Calculations on the gas-phase dissociative ionization e⁻ + TiCl3(NEt2) → TiCl2(NEt2)⁺ (rearranged) + Cl + 2 e⁻ with B2GP-PLYP-D3(BJ)//ωB97X-D3(BJ) (remark: not checked against measurements) yield a thermodynamic threshold energy at 0 K of 11.39 eV.

With B2GP-PLYP-D3(BJ)//ωB97X-D3(BJ), we obtain for the gas-phase dissociative ionization e⁻ + AlMe(OH)2 → Al(OH)2 + CH3⁺ + 2 e⁻ (remark: not checked against measurements) a thermodynamic threshold energy at 0 K of 13.30 eV.

Calculations on the gas-phase dissociative ionization e⁻ + TiFCl3 → TiCl3⁺ + F + 2 e⁻ with B2GP-PLYP-D3(BJ)//ωB97X-D3(BJ) (remark: not checked against measurements) yield a thermodynamic threshold energy at 0 K of 14.30 eV.

Calculations on the gas-phase dissociative ionization e⁻ + RuMe → Ru⁺ + CH3 + 2 e⁻ with r²SCAN-D4//ωB97X-D3(BJ) (remark: not checked against measurements; an atom's spin-orbit lowering may be too small) yield a thermodynamic threshold energy at 0 K of 9.74 eV.

Calculations on the gas-phase ion-pair formation e⁻ + SiMe4 → SiMe3⁺ + CH3⁻ + e⁻ with B2GP-PLYP-D3(BJ)//ωB97X-D3(BJ) (remark: not checked against measurements) yield a thermodynamic threshold energy at 0 K of 10.06 eV.

Calculations on the gas-phase electron-impact dissociative ionization TeOCl2 + e⁻ → Cl⁺ + TeOCl + 2e⁻ with ωB97M-V//ωB97X-D3(BJ) (remark: not checked against measurements) yield a thermodynamic threshold energy at 0 K of 15.57 eV.

With CCSD(T)//ωB97X-D3(BJ), we obtain for the gas-phase ion-pair formation e⁻ + SiMe2Br → SiMe2⁺ + Br⁻ + e⁻ (remark: not checked against measurements) a thermodynamic threshold energy at 0 K of 7.61 eV.

Calculations on the gas-phase dissociative ionization e⁻ + SiH2(NMe2) → SiH2 + NMe2⁺ + 2 e⁻ with CCSD(T)//ωB97X-D3(BJ) (remark: not checked against measurements; a ground state's spin is unsure; the ion is taken intact, though it has a lower isomer) yield a thermodynamic threshold energy at 0 K of 11.92 eV.

Calculations on the gas-phase dissociative electron attachment e⁻ + InCl(NMe2)2 → In(NMe2)2⁻ + Cl with ωB97M-V//ωB97X-D3(BJ) (remark: not checked against measurements) yield a thermodynamic threshold energy at 0 K of 2.03 eV.

With CCSD(T)//ωB97X-D3(BJ), we obtain for the gas-phase dissociative electron attachment e⁻ + SeHPh → SeH⁻ + Ph (remark: not checked against measurements) a thermodynamic threshold energy at 0 K of 1.05 eV.

Calculations on the electron-attachment-induced fragmentation of vapor-phase CoOCl2 into CoOCl⁻ and neutral Cl with r²SCAN-D4//ωB97X-D3(BJ) (remark: not checked against measurements) yield a thermodynamic threshold energy at 0 K of -0.19 eV.

Calculations on the gas-phase ion-pair formation e⁻ + MoO2Me → MoO2⁻ + CH3⁺ + e⁻ with r²SCAN-D4//ωB97X-D3(BJ) (remark: not checked against measurements) yield a thermodynamic threshold energy at 0 K of 11.09 eV.